Crystal, Space group, System, Method, Remark, Shortest Pt–Al bond length at peak stress among bonds present in the unstrained crystal [Å], d_max(Pt–Al) at peak stress over pairs that are neighbors at zero strain [Å], d_min(Al–Al) at peak stress (neighbor pairs of the unstrained lattice) [Å], Length of the longest original Al–Al bond at the stress maximum [Å]
PtAl2, Fm-3m, "fluorite-type structure, in tension along [110], other stresses relaxed", DFT-r2SCAN, past the first instability in r2SCAN, 2.5, 2.87, 2.68, 3.21